Q: What does r²SCAN+rVV10 give for Ta(NMe2)5 adsorbed on dried amorphous SiO2, with strained, exposed Si and 1.4 free OH per nm² (coverage 0.69 per nm², reacted: split into TaC8H24N4 (on O) and C2H6N (on Si), 1 Ta-N bond opened) (remark: this method missed its lab check; one small patch, and a learned potential made the glass; the surface is metastable, as it has a lower form; other products may be lower)?
A: The energy of reactive adsorption from the gas phase, negative for exothermic adsorption is -3.98 eV.